Relaxed structures from a DFT study of the reaction N-Zr(NEtMe)3* + NH3 → N-Zr(NH2)(NEtMe)2* + HNEtMe (co-reactant's ligand exchange; following N-H* + Zr(NEtMe)4 → N-Zr(NEtMe)3* + HNEtMe; the grafted Zr is bonded to one NH and one NH2 of the surface) on β-Si3N4(0001) with 6.0 NH2 and 6.0 NH per nm²

They can include metastable forms and reference structures, such as a clean host or a free molecule. Learned potentials proposed many of the starting structures, and made any amorphous part.

A slab (C6H62N72Si45Zr), relaxed in r2SCAN+rVV10 with the first 60 atoms held:
186
Lattice="13.1581 0 0 -6.5791 11.3953 0 0 0 27.5" pbc="T T F"
H 10.907 0.976 6
H 6.859 1.361 6
H 1.971 1.461 6
H 4.328 4.775 6
H 0.28 5.159 6
H 8.55 5.26 6
H -2.251 8.573 6
H 6.859 8.958 6
H 1.971 9.058 6
H 4.546 1.866 6.36
H -0.657 2.727 6.36
H 9.268 3.005 6.359
H -2.033 5.664 6.36
H 5.922 6.525 6.36
H 2.69 6.803 6.359
H 4.546 9.463 6.36
H -0.657 10.323 6.36
H -3.89 10.602 6.359
N 8.772 0 7.197
Si 10.487 0.212 7.197
Si 7.731 1.378 7.197
Si 1.52 2.207 7.197
N -0.203 2.392 7.197
N 4.609 2.426 7.197
N 8.752 2.779 7.197
N 2.193 3.798 7.197
Si 3.908 4.011 7.197
Si 1.152 5.177 7.197
Si 8.099 6.006 7.197
N -1.97 6.225 7.197
N 6.376 6.19 7.197
N 2.173 6.577 7.197
N -4.386 7.597 7.197
Si -2.672 7.809 7.197
Si 7.731 8.975 7.197
Si 1.52 9.804 7.197
N -0.203 9.989 7.197
N 4.609 10.023 7.197
N -4.406 10.375 7.197
N 4.386 0 8.649
N 10.985 1.02 8.649
N 1.97 1.372 8.649
N 6.782 1.406 8.649
Si 5.059 1.591 8.649
Si -1.152 2.42 8.649
Si 9.251 3.586 8.649
N -2.193 3.798 8.649
N 4.406 4.818 8.649
N 0.203 5.205 8.649
N 8.549 5.171 8.649
Si -1.52 5.39 8.649
Si 5.427 6.218 8.649
Si 2.672 7.384 8.649
N 4.386 7.597 8.649
N -2.173 8.617 8.649
N 1.97 8.969 8.649
N 6.782 9.003 8.649
Si 5.059 9.188 8.649
Si -1.152 10.017 8.649
Si -3.908 11.183 8.649
Si 10.491 0.198 10.098
Si 7.74 1.389 10.1
Si 1.508 2.212 10.094
N -0.217 2.389 10.091
N 4.613 2.414 10.098
N 8.757 2.794 10.096
N 2.193 3.8 10.131
Si 3.913 4.004 10.102
Si 1.157 5.192 10.108
Si 8.085 6.01 10.101
N -1.958 6.212 10.099
N 6.36 6.193 10.093
N 2.18 6.593 10.098
N -4.386 7.599 10.129
Si -2.664 7.796 10.104
Si 7.737 8.988 10.104
Si 1.507 9.803 10.102
N -0.218 9.988 10.095
N 4.618 10.01 10.096
N -4.398 10.39 10.097
N 2.193 11.394 10.125
N 10.98 1.007 11.548
N 1.967 1.379 11.546
Si -1.172 2.408 11.542
N 6.796 1.407 11.554
Si 5.077 1.582 11.551
Si 9.245 3.61 11.555
N 4.404 4.811 11.55
N 0.222 5.207 11.563
N 8.538 5.184 11.555
Si -1.494 5.388 11.565
Si 5.416 6.213 11.555
Si 2.661 7.398 11.566
N -2.17 8.601 11.557
N 1.952 8.976 11.557
N 6.797 9.025 11.56
Si 5.075 9.188 11.561
Si -1.161 10 11.555
Si -3.908 11.195 11.559
N -2.193 3.801 11.651
N 4.383 7.601 11.657
N -2.19 11.39 11.651
N -0.162 2.401 12.918
N 4.576 2.464 12.924
N 8.74 2.739 12.937
N 6.435 6.236 12.926
N -1.993 6.259 12.949
N -0.156 10.009 12.938
N 4.564 10.062 12.942
Si 10.474 0.239 13.016
Si 7.727 1.368 13.013
Si 1.53 2.226 12.979
Si 3.922 4.043 13.029
Si 8.128 6.02 13.018
N 2.155 6.531 12.951
Si -2.669 7.827 13.027
Si 7.727 8.97 13.025
Si 1.539 9.806 13.02
N -4.416 10.349 12.955
Si 1.127 5.165 13.057
N 8.766 0.003 13.176
N 2.213 3.795 13.189
N -4.375 7.611 13.182
H 9.498 2.686 13.618
H -0.513 3.08 13.593
H 2.902 6.496 13.645
H 6.096 6.914 13.609
H 4.137 9.43 13.619
H -3.667 10.303 13.645
H -2.376 5.631 13.654
H -0.538 10.625 13.65
H 4.663 1.913 13.767
N 10.866 1.162 14.417
N 4.374 4.932 14.42
N 8.688 5.194 14.428
N -2.235 8.733 14.44
N 6.721 8.885 14.425
N 2.109 8.989 14.428
N 6.744 1.354 14.456
N 0.285 4.958 14.519
H 5.345 5.202 14.49
H 6.019 9.599 14.548
N 1.783 1.52 14.569
H 8.387 4.241 14.569
H 1.783 8.049 14.602
H -1.247 8.857 14.612
H 1.28 0.645 14.686
H 11.817 1.404 14.654
H 6.381 2.256 14.739
H 2.748 1.333 14.819
H -0.432 5.633 14.753
H 7.229 0.938 15.24
H 10.361 0.876 15.244
H 4.028 4.51 15.286
H 8.63 5.73 15.283
H -2.698 8.406 15.278
H 7.193 8.671 15.292
H 2.115 9.54 15.274
Zr 1.156 3.629 15.972
H 2.038 6.417 16.213
H 6.005 11.124 16.228
H 3.795 2.462 16.33
H -0.268 7.28 16.489
N 3.14 3.185 16.603
H -1.73 3.899 16.646
H 10.768 2.291 16.909
N -0.26 2.424 16.872
H 0.895 8.464 17.109
C -1.566 2.962 17.187
C 1.571 6.394 17.205
C 0.48 7.464 17.264
C 5.871 11.379 17.281
H 3.523 3.647 17.418
H 11.382 0.118 17.463
H 1.153 1.038 17.493
N 1.068 5.055 17.466
C 0.086 1.24 17.638
H 2.371 6.647 17.922
H 6.203 10.533 17.887
H -0.024 7.461 18.231
H -1.667 3.175 18.264
H -0.045 1.442 18.716
C 0.855 4.813 18.874
H 0.512 3.79 19.033
H 0.106 5.486 19.316
H 1.784 4.947 19.453

A slab (C6H62N72Si45Zr), relaxed in r2SCAN+rVV10 with the first 60 atoms held:
186
Lattice="13.1581 0 0 -6.5791 11.3953 0 0 0 27.5" pbc="T T F"
H 10.907 0.976 6
H 6.859 1.361 6
H 1.971 1.461 6
H 4.328 4.775 6
H 0.28 5.159 6
H 8.55 5.26 6
H -2.251 8.573 6
H 6.859 8.958 6
H 1.971 9.058 6
H 4.546 1.866 6.36
H -0.657 2.727 6.36
H 9.268 3.005 6.359
H -2.033 5.664 6.36
H 5.922 6.525 6.36
H 2.69 6.803 6.359
H 4.546 9.463 6.36
H -0.657 10.323 6.36
H -3.89 10.602 6.359
N 8.772 0 7.197
Si 10.487 0.212 7.197
Si 7.731 1.378 7.197
Si 1.52 2.207 7.197
N -0.203 2.392 7.197
N 4.609 2.426 7.197
N 8.752 2.779 7.197
N 2.193 3.798 7.197
Si 3.908 4.011 7.197
Si 1.152 5.177 7.197
Si 8.099 6.006 7.197
N -1.97 6.225 7.197
N 6.376 6.19 7.197
N 2.173 6.577 7.197
N -4.386 7.597 7.197
Si -2.672 7.809 7.197
Si 7.731 8.975 7.197
Si 1.52 9.804 7.197
N -0.203 9.989 7.197
N 4.609 10.023 7.197
N -4.406 10.375 7.197
N 4.386 0 8.649
N 10.985 1.02 8.649
N 1.97 1.372 8.649
N 6.782 1.406 8.649
Si 5.059 1.591 8.649
Si -1.152 2.42 8.649
Si 9.251 3.586 8.649
N -2.193 3.798 8.649
N 4.406 4.818 8.649
N 0.203 5.205 8.649
N 8.549 5.171 8.649
Si -1.52 5.39 8.649
Si 5.427 6.218 8.649
Si 2.672 7.384 8.649
N 4.386 7.597 8.649
N -2.173 8.617 8.649
N 1.97 8.969 8.649
N 6.782 9.003 8.649
Si 5.059 9.188 8.649
Si -1.152 10.017 8.649
Si -3.908 11.183 8.649
Si 10.491 0.198 10.099
Si 7.74 1.389 10.1
Si 1.508 2.213 10.092
N -0.218 2.389 10.09
N 4.614 2.414 10.098
N 8.757 2.795 10.096
N 2.193 3.8 10.132
Si 3.913 4.004 10.103
Si 1.157 5.192 10.109
Si 8.085 6.009 10.101
N -1.958 6.212 10.099
N 6.36 6.192 10.094
N 2.181 6.592 10.097
N -4.386 7.599 10.129
Si -2.664 7.796 10.104
Si 7.737 8.988 10.104
Si 1.507 9.803 10.101
N -0.218 9.988 10.095
N 4.618 10.01 10.095
N -4.398 10.39 10.097
N 2.193 11.394 10.125
N 10.98 1.006 11.549
N 1.966 1.379 11.544
Si -1.174 2.409 11.541
N 6.797 1.408 11.555
Si 5.078 1.582 11.551
Si 9.245 3.61 11.555
N -2.194 3.802 11.65
N 4.404 4.81 11.552
N 0.223 5.209 11.564
N 8.536 5.184 11.556
Si -1.494 5.389 11.565
Si 5.416 6.212 11.556
Si 2.663 7.398 11.565
N -2.17 8.601 11.558
N 1.953 8.975 11.556
N 6.798 9.025 11.561
Si 5.076 9.187 11.56
Si -1.161 10 11.555
Si -3.907 11.196 11.557
N 4.384 7.601 11.654
N -2.189 11.391 11.65
N -0.164 2.406 12.915
N 4.574 2.462 12.924
N 8.742 2.738 12.937
N 6.433 6.238 12.928
N -1.995 6.259 12.949
N 2.158 6.531 12.949
N -0.155 10.011 12.938
N 4.567 10.06 12.939
Si 10.477 0.235 13.018
Si 7.729 1.366 13.013
Si 1.527 2.228 12.975
Si 3.92 4.041 13.031
Si 8.126 6.022 13.019
Si -2.67 7.827 13.028
Si 7.726 8.974 13.027
Si 1.541 9.805 13.02
N -4.412 10.349 12.953
Si 1.127 5.169 13.061
N 8.769 0.001 13.176
N 2.211 3.795 13.193
N -4.378 7.613 13.184
H 9.5 2.686 13.618
H -0.515 3.082 13.594
H 2.902 6.501 13.646
H 6.091 6.914 13.61
H 4.156 9.429 13.626
H -3.663 10.299 13.643
H -0.534 10.631 13.647
H -2.371 5.632 13.657
H 4.647 1.907 13.766
N 10.872 1.144 14.423
N 4.375 4.926 14.426
N 8.686 5.192 14.429
N -2.236 8.735 14.439
N 6.728 8.9 14.434
N 2.107 8.986 14.429
N 6.744 1.35 14.454
N 0.292 4.967 14.525
H 5.346 5.194 14.493
H 1.251 0.637 14.649
N 1.77 1.506 14.558
H 8.385 4.239 14.565
H 1.777 8.047 14.601
H -1.248 8.867 14.605
H 6.052 9.635 14.581
H 11.814 1.414 14.667
H 6.369 2.249 14.733
H 2.729 1.292 14.808
H -0.418 5.647 14.767
H 7.23 0.942 15.242
H 10.35 0.881 15.246
H 4.036 4.491 15.288
H 8.625 5.726 15.285
H -2.693 8.406 15.279
H 7.208 8.658 15.289
H 2.098 9.539 15.274
Zr 1.151 3.609 15.966
H 3.776 2.406 16.314
H 2.175 6.265 16.265
H -1.711 3.961 16.521
H -0.024 7.363 16.51
N 3.132 3.138 16.588
N -0.328 2.401 16.762
H 10.712 2.382 16.794
H 0.708 0.607 16.869
H 12.115 0.437 16.951
C -1.6 3.026 17.076
H 1.239 8.405 17.191
C -0.195 1.057 17.293
C 1.695 6.278 17.252
C 0.718 7.452 17.308
H 3.512 3.576 17.419
N 1.062 4.991 17.497
H 2.509 6.444 17.979
H -1.712 3.265 18.143
H 0.189 7.48 18.262
C -0.106 0.971 18.815
C 0.773 4.781 18.896
H 0.32 3.802 19.042
H 6.547 11.324 19.134
H 0.778 1.501 19.174
H 12.173 1.402 19.296
H 0.083 5.532 19.307
H 1.689 4.821 19.51

A slab (C6H62N72Si45Zr), relaxed in r2SCAN+rVV10 with the first 60 atoms held:
186
Lattice="13.1581 0 0 -6.5791 11.3953 0 0 0 27.5" pbc="T T F"
H 10.907 0.976 6
H 6.859 1.361 6
H 1.971 1.461 6
H 4.328 4.775 6
H 0.28 5.159 6
H 8.55 5.26 6
H -2.251 8.573 6
H 6.859 8.958 6
H 1.971 9.058 6
H 4.546 1.866 6.36
H -0.657 2.727 6.36
H 9.268 3.005 6.359
H -2.033 5.664 6.36
H 5.922 6.525 6.36
H 2.69 6.803 6.359
H 4.546 9.463 6.36
H -0.657 10.323 6.36
H -3.89 10.602 6.359
N 8.772 0 7.197
Si 10.487 0.212 7.197
Si 7.731 1.378 7.197
Si 1.52 2.207 7.197
N -0.203 2.392 7.197
N 4.609 2.426 7.197
N 8.752 2.779 7.197
N 2.193 3.798 7.197
Si 3.908 4.011 7.197
Si 1.152 5.177 7.197
Si 8.099 6.006 7.197
N -1.97 6.225 7.197
N 6.376 6.19 7.197
N 2.173 6.577 7.197
N -4.386 7.597 7.197
Si -2.672 7.809 7.197
Si 7.731 8.975 7.197
Si 1.52 9.804 7.197
N -0.203 9.989 7.197
N 4.609 10.023 7.197
N -4.406 10.375 7.197
N 4.386 0 8.649
N 10.985 1.02 8.649
N 1.97 1.372 8.649
N 6.782 1.406 8.649
Si 5.059 1.591 8.649
Si -1.152 2.42 8.649
Si 9.251 3.586 8.649
N -2.193 3.798 8.649
N 4.406 4.818 8.649
N 0.203 5.205 8.649
N 8.549 5.171 8.649
Si -1.52 5.39 8.649
Si 5.427 6.218 8.649
Si 2.672 7.384 8.649
N 4.386 7.597 8.649
N -2.173 8.617 8.649
N 1.97 8.969 8.649
N 6.782 9.003 8.649
Si 5.059 9.188 8.649
Si -1.152 10.017 8.649
Si -3.908 11.183 8.649
Si 10.491 0.198 10.099
Si 7.74 1.389 10.101
Si 1.507 2.213 10.091
N -0.217 2.389 10.09
N 4.614 2.414 10.098
N 8.757 2.795 10.096
N 2.192 3.801 10.134
Si 3.913 4.004 10.103
Si 1.157 5.193 10.108
Si 8.085 6.009 10.102
N -1.958 6.211 10.099
N 6.359 6.192 10.094
N 2.181 6.593 10.098
N -4.386 7.599 10.129
Si -2.664 7.796 10.104
Si 7.737 8.987 10.104
Si 1.507 9.803 10.102
N -0.218 9.987 10.094
N 4.618 10.01 10.095
N -4.397 10.389 10.096
N 2.193 11.394 10.125
N 10.979 1.007 11.549
N 1.97 1.38 11.539
Si -1.173 2.407 11.542
N 6.796 1.408 11.555
Si 5.077 1.58 11.55
Si 9.245 3.61 11.556
N 4.401 4.811 11.554
N 0.222 5.211 11.563
N 8.536 5.183 11.556
Si -1.495 5.388 11.565
Si 5.416 6.214 11.556
Si 2.664 7.4 11.565
N -2.17 8.6 11.558
N 1.953 8.976 11.558
N 6.798 9.025 11.56
Si 5.076 9.19 11.561
Si -1.16 9.999 11.555
Si -3.906 11.194 11.555
N -2.188 11.389 11.648
N -2.193 3.801 11.65
N 4.384 7.603 11.655
N -0.16 2.4 12.914
N 4.57 2.459 12.923
N 8.741 2.739 12.938
N 6.432 6.238 12.929
N -1.998 6.258 12.948
N 2.161 6.53 12.95
N -0.154 10.01 12.937
N 4.569 10.064 12.941
Si 10.477 0.239 13.021
Si 7.728 1.368 13.014
Si 1.532 2.224 12.971
Si 3.922 4.04 13.032
Si 8.126 6.021 13.019
Si -2.671 7.826 13.027
Si 7.726 8.973 13.027
Si 1.541 9.806 13.023
N -4.412 10.348 12.951
Si 1.126 5.172 13.058
N 8.768 0.003 13.178
N 2.209 3.796 13.205
N -4.378 7.613 13.183
H 9.5 2.686 13.618
H -0.51 3.073 13.596
H 2.904 6.497 13.648
H 6.091 6.915 13.611
H 4.158 9.432 13.628
H -3.663 10.3 13.641
H -0.538 10.625 13.65
H -2.383 5.63 13.651
H 4.669 1.916 13.769
N 10.87 1.154 14.424
N 4.384 4.915 14.43
N 8.687 5.193 14.428
N -2.235 8.732 14.439
N 6.728 8.899 14.434
N 2.11 8.99 14.429
N 6.743 1.353 14.455
N 1.797 1.501 14.548
N 0.286 4.964 14.517
H 5.355 5.187 14.487
H 1.285 0.629 14.65
H 8.39 4.239 14.565
H 1.818 8.04 14.599
H -1.245 8.853 14.606
H 6.054 9.635 14.584
H 11.812 1.424 14.669
H 6.376 2.252 14.742
H 2.763 1.298 14.776
H -0.447 5.622 14.752
H 7.223 0.933 15.24
H 10.343 0.905 15.248
H 4.065 4.451 15.285
H 8.63 5.726 15.285
H -2.694 8.401 15.277
H 7.206 8.653 15.289
H 2.127 9.533 15.28
Zr 1.192 3.611 15.922
H 0.879 6.805 16.224
H 3.728 2.304 16.441
H 3.328 6.598 16.489
N 3.152 3.122 16.601
H -1.674 3.953 16.562
H 12.194 0.419 16.843
N -0.272 2.402 16.756
H 0.786 0.621 16.853
H 10.775 2.38 16.93
C -1.522 3.035 17.136
C -0.144 1.042 17.246
C 1.281 6.528 17.204
H 2.782 8.104 17.242
C 2.728 7.013 17.303
H 3.57 3.635 17.369
N 1.121 5.095 17.377
H 0.674 7.054 17.96
H -1.562 3.305 18.2
H 3.182 6.717 18.251
C -0.132 0.897 18.766
C 1.229 4.707 18.769
H 0.964 3.656 18.89
H 6.536 11.239 19.044
H 12.108 1.279 19.215
H 0.712 1.436 19.199
H 2.245 4.831 19.178
H 0.554 5.304 19.402

A slab (C6H62N72Si45Zr), relaxed in r2SCAN+rVV10 with the first 60 atoms held:
186
Lattice="13.1581 0 0 -6.5791 11.3953 0 0 0 27.5" pbc="T T F"
H 10.907 0.976 6
H 6.859 1.361 6
H 1.971 1.461 6
H 4.328 4.775 6
H 0.28 5.159 6
H 8.55 5.26 6
H -2.251 8.573 6
H 6.859 8.958 6
H 1.971 9.058 6
H 4.546 1.866 6.36
H -0.657 2.727 6.36
H 9.268 3.005 6.359
H -2.033 5.664 6.36
H 5.922 6.525 6.36
H 2.69 6.803 6.359
H 4.546 9.463 6.36
H -0.657 10.323 6.36
H -3.89 10.602 6.359
N 8.772 0 7.197
Si 10.487 0.212 7.197
Si 7.731 1.378 7.197
Si 1.52 2.207 7.197
N -0.203 2.392 7.197
N 4.609 2.426 7.197
N 8.752 2.779 7.197
N 2.193 3.798 7.197
Si 3.908 4.011 7.197
Si 1.152 5.177 7.197
Si 8.099 6.006 7.197
N -1.97 6.225 7.197
N 6.376 6.19 7.197
N 2.173 6.577 7.197
N -4.386 7.597 7.197
Si -2.672 7.809 7.197
Si 7.731 8.975 7.197
Si 1.52 9.804 7.197
N -0.203 9.989 7.197
N 4.609 10.023 7.197
N -4.406 10.375 7.197
N 4.386 0 8.649
N 10.985 1.02 8.649
N 1.97 1.372 8.649
N 6.782 1.406 8.649
Si 5.059 1.591 8.649
Si -1.152 2.42 8.649
Si 9.251 3.586 8.649
N -2.193 3.798 8.649
N 4.406 4.818 8.649
N 0.203 5.205 8.649
N 8.549 5.171 8.649
Si -1.52 5.39 8.649
Si 5.427 6.218 8.649
Si 2.672 7.384 8.649
N 4.386 7.597 8.649
N -2.173 8.617 8.649
N 1.97 8.969 8.649
N 6.782 9.003 8.649
Si 5.059 9.188 8.649
Si -1.152 10.017 8.649
Si -3.908 11.183 8.649
Si 10.491 0.198 10.099
Si 7.74 1.389 10.101
Si 1.508 2.213 10.093
N -0.218 2.389 10.09
N 4.614 2.414 10.098
N 8.757 2.795 10.096
N 2.193 3.8 10.131
Si 3.913 4.004 10.103
Si 1.157 5.192 10.108
Si 8.085 6.01 10.101
N -1.958 6.212 10.099
N 6.36 6.193 10.093
N 2.18 6.593 10.098
N -4.386 7.599 10.13
Si -2.664 7.796 10.104
Si 7.737 8.988 10.104
Si 1.507 9.803 10.102
N -0.218 9.988 10.095
N 4.618 10.01 10.095
N -4.398 10.39 10.097
N 2.193 11.394 10.126
N 10.98 1.006 11.549
N 1.967 1.38 11.544
Si -1.174 2.409 11.541
N 6.797 1.407 11.555
Si 5.078 1.581 11.551
Si 9.245 3.61 11.555
N -2.194 3.802 11.65
N 4.404 4.81 11.552
N 0.222 5.21 11.563
N 8.536 5.184 11.556
Si -1.494 5.389 11.565
Si 5.416 6.213 11.555
Si 2.662 7.398 11.566
N -2.17 8.601 11.558
N 1.953 8.976 11.557
N 6.797 9.025 11.56
Si 5.075 9.187 11.56
Si -1.16 10 11.555
Si -3.907 11.196 11.557
N -2.189 11.391 11.649
N 4.383 7.601 11.654
N -0.163 2.404 12.915
N 4.576 2.463 12.925
N 8.742 2.739 12.938
N 6.432 6.237 12.929
N -1.996 6.259 12.949
N -0.154 10.011 12.937
N 4.567 10.06 12.939
Si 10.478 0.236 13.019
Si 7.729 1.367 13.014
Si 1.528 2.229 12.975
Si 3.921 4.041 13.029
Si 8.126 6.022 13.019
N 2.156 6.531 12.95
Si -2.671 7.827 13.028
Si 7.726 8.974 13.027
Si 1.541 9.805 13.021
N -4.414 10.351 12.954
Si 1.128 5.166 13.058
N 8.769 0.002 13.177
N 2.213 3.795 13.186
N -4.378 7.613 13.183
H 9.5 2.689 13.619
H -0.513 3.08 13.594
H 2.9 6.499 13.647
H 6.09 6.913 13.612
H 4.156 9.428 13.626
H -3.665 10.302 13.643
H -0.536 10.628 13.649
H -2.379 5.631 13.653
H 4.661 1.912 13.768
N 10.874 1.145 14.424
N 4.373 4.924 14.426
N 8.687 5.194 14.429
N -2.237 8.736 14.438
N 6.726 8.899 14.433
N 2.107 8.986 14.429
N 6.745 1.352 14.456
N 0.288 4.957 14.52
H 5.344 5.194 14.497
N 1.776 1.514 14.561
H 8.384 4.242 14.57
H 1.778 8.048 14.601
H -1.249 8.862 14.607
H 6.051 9.636 14.578
H 1.272 0.636 14.655
H 11.818 1.411 14.665
H 6.377 2.253 14.738
H 2.738 1.319 14.811
H -0.433 5.629 14.753
H 7.229 0.938 15.242
H 10.354 0.879 15.248
H 4.029 4.493 15.287
H 8.63 5.731 15.283
H -2.696 8.407 15.278
H 7.209 8.664 15.289
H 2.108 9.537 15.276
Zr 1.141 3.614 15.975
H 2.038 6.383 16.236
H 3.753 2.402 16.352
H -0.267 7.263 16.448
N 3.118 3.149 16.605
H -1.707 3.968 16.588
H 0.702 0.596 16.85
N -0.326 2.398 16.782
H 10.713 2.381 16.808
H 12.111 0.437 16.985
C -1.598 3.015 17.112
H 0.888 8.442 17.092
C 1.546 6.369 17.216
C 0.462 7.446 17.241
C -0.185 1.051 17.303
H 3.504 3.606 17.422
N 1.032 5.033 17.475
H 2.329 6.621 17.952
H -1.711 3.22 18.186
H -0.067 7.452 18.195
C -0.047 0.96 18.821
C 0.758 4.816 18.877
H 0.399 3.8 19.038
H 6.604 11.311 19.135
H 0.854 1.478 19.152
H 12.253 1.399 19.333
H -0.002 5.504 19.275
H 1.663 4.952 19.493

A slab (C6H62N72Si45Zr), relaxed in r2SCAN+rVV10 with the first 60 atoms held:
186
Lattice="13.1581 0 0 -6.5791 11.3953 0 0 0 27.5" pbc="T T F"
H 10.907 0.976 6
H 6.859 1.361 6
H 1.971 1.461 6
H 4.328 4.775 6
H 0.28 5.159 6
H 8.55 5.26 6
H -2.251 8.573 6
H 6.859 8.958 6
H 1.971 9.058 6
H 4.546 1.866 6.36
H -0.657 2.727 6.36
H 9.268 3.005 6.359
H -2.033 5.664 6.36
H 5.922 6.525 6.36
H 2.69 6.803 6.359
H 4.546 9.463 6.36
H -0.657 10.323 6.36
H -3.89 10.602 6.359
N 8.772 0 7.197
Si 10.487 0.212 7.197
Si 7.731 1.378 7.197
Si 1.52 2.207 7.197
N -0.203 2.392 7.197
N 4.609 2.426 7.197
N 8.752 2.779 7.197
N 2.193 3.798 7.197
Si 3.908 4.011 7.197
Si 1.152 5.177 7.197
Si 8.099 6.006 7.197
N -1.97 6.225 7.197
N 6.376 6.19 7.197
N 2.173 6.577 7.197
N -4.386 7.597 7.197
Si -2.672 7.809 7.197
Si 7.731 8.975 7.197
Si 1.52 9.804 7.197
N -0.203 9.989 7.197
N 4.609 10.023 7.197
N -4.406 10.375 7.197
N 4.386 0 8.649
N 10.985 1.02 8.649
N 1.97 1.372 8.649
N 6.782 1.406 8.649
Si 5.059 1.591 8.649
Si -1.152 2.42 8.649
Si 9.251 3.586 8.649
N -2.193 3.798 8.649
N 4.406 4.818 8.649
N 0.203 5.205 8.649
N 8.549 5.171 8.649
Si -1.52 5.39 8.649
Si 5.427 6.218 8.649
Si 2.672 7.384 8.649
N 4.386 7.597 8.649
N -2.173 8.617 8.649
N 1.97 8.969 8.649
N 6.782 9.003 8.649
Si 5.059 9.188 8.649
Si -1.152 10.017 8.649
Si -3.908 11.183 8.649
N 8.772 -0.001 10.132
Si 10.493 0.2 10.101
Si 7.738 1.389 10.101
Si 1.506 2.209 10.103
N -0.22 2.392 10.097
N 4.614 2.412 10.093
N 8.76 2.791 10.094
N 2.19 3.8 10.129
Si 3.912 3.999 10.101
Si 1.156 5.191 10.107
Si 8.085 6.008 10.101
N -1.963 6.211 10.095
N 6.361 6.191 10.094
N 2.18 6.592 10.094
N -4.385 7.598 10.132
Si -2.664 7.798 10.102
Si 7.738 8.988 10.103
Si 1.505 9.804 10.102
N -0.22 9.989 10.095
N 4.618 10.01 10.095
N -4.399 10.391 10.097
N 4.412 4.798 11.55
N 4.383 0.002 11.649
N 10.99 1.002 11.556
N 1.948 1.38 11.561
N 6.794 1.419 11.555
Si 5.074 1.589 11.555
Si -1.163 2.408 11.558
Si 9.245 3.602 11.554
N 0.216 5.229 11.566
N 8.531 5.175 11.555
Si -1.504 5.384 11.555
Si 5.414 6.202 11.555
Si 2.672 7.4 11.553
N 4.389 7.596 11.643
N -2.164 8.597 11.559
N 1.949 8.972 11.558
N 6.796 9.018 11.558
Si 5.077 9.182 11.555
Si -1.166 10.009 11.555
Si -3.916 11.202 11.561
N 10.964 3.797 11.65
N -0.156 2.423 12.943
N 4.571 2.457 12.936
N 8.753 2.725 12.937
N -2.047 6.235 12.941
N 6.419 6.211 12.937
N 2.197 6.522 12.936
N -0.159 10.031 12.937
N 4.559 10.045 12.936
N -4.409 10.324 12.943
Si 10.473 0.222 13.013
Si 7.721 1.365 13.018
Si 1.542 2.218 13.025
Si 3.902 4.028 13.021
Si 1.151 5.17 13.039
Si 8.109 6.008 13.016
Si -2.689 7.825 13.018
Si 7.72 8.961 13.024
Si 1.534 9.809 13.017
N 8.769 0.001 13.184
N 2.196 3.804 13.174
N 8.767 7.596 13.183
H 4.166 1.828 13.627
H 9.508 2.683 13.621
H -0.516 3.062 13.648
H -2.545 5.605 13.573
H 2.976 6.457 13.593
H 6.068 6.87 13.63
H 4.15 9.413 13.623
H -3.66 10.287 13.634
H -0.489 10.727 13.607
H -0.659 5.783 14.237
N 10.921 1.117 14.425
N 6.724 1.296 14.43
N 2.103 1.398 14.437
N 4.32 4.92 14.421
N 8.685 5.176 14.421
N -2.225 8.724 14.42
N 6.721 8.889 14.434
N 2.079 8.961 14.424
N 0.184 5.233 14.464
H 1.793 7.994 14.496
H -1.245 8.968 14.463
H 1.792 0.456 14.619
H 11.91 1.265 14.573
H 6.063 2.046 14.573
H 8.363 4.23 14.567
H 5.277 5.131 14.647
H 6.06 9.64 14.572
H 3.706 4.838 15.223
H 10.477 0.782 15.269
H 7.224 1.075 15.28
H 2.142 1.961 15.275
H 8.646 5.718 15.273
H -2.532 8.309 15.29
H 7.225 8.682 15.285
H 1.969 9.455 15.299
H -1.683 2.939 16.235
H 3.022 7.182 16.38
H -0.192 8.058 16.404
Zr 0.501 5.4 16.484
H 0.135 1.346 16.798
H 4.387 6.197 16.852
N 2.51 5.257 17.011
N -0.168 7.274 17.047
C 3.349 6.448 17.125
H 4.048 3.814 17.224
H 11.734 0.679 17.3
C -1.35 2.852 17.273
C -0.706 1.482 17.483
H 2.412 3.24 17.587
N -0.464 3.96 17.564
C 3.084 4.099 17.674
H 10.906 2.927 17.901
H -0.591 7.571 17.916
H -0.338 1.364 18.504
C 3.335 7.099 18.505
H 3.99 7.974 18.522
H 3.263 4.262 18.747
H 2.323 7.424 18.756
C -0.222 4.175 18.979
H 0.417 5.057 19.131
H 3.683 6.413 19.279
H 0.299 3.337 19.461
H -1.157 4.355 19.529
